{"formula": "BST50", "sg": "#225", "xc": "rigid-ion Morse (force field)", "remark": "doubtful: the cell and its end members may not have kept one structure", "mixing enthalpy with respect to Pm3̄m SrTiO₃ and Pm3̄m BaTiO₃ [meV atom⁻¹]": 5.880}